crystal & system & functional & remark & transition-state energy (relative to the separated reactants) [eV] & activation barrier (from the adsorbed state) [eV] \\
\hline
bare Cu(100) surface & reaction [C6H6N]* + Hf(NMe2)4 → NMe2* + [C6H6N]Hf(NMe2)3 (Hf(NMe2)4 = tetrakis(dimethylamido)hafnium) at a full inhibitor layer of aniline (bound by aniline → C6H6N* + ½ H2; 3.9 per nm²), 1.01 nm² of surface per supercell & rev-vdW-DF2//r²SCAN+rVV10 & not checked against measurements; a surface atom is drawn up, over an unknown barrier; an inhibitor lifts off the surface, over an unknown barrier; an unconfirmed saddle & 1.26 & 1.94 \\